ZrS$_2$ (100) (Pca2$_1$, orthorhombic), film thickness 12.8 Å / DFT (r2SCAN) / mean nearest-neighbour distance: 2.481 Å / slab thickness between the outermost nuclei: 11.75 Å / shortest interatomic contact: 2.341 Å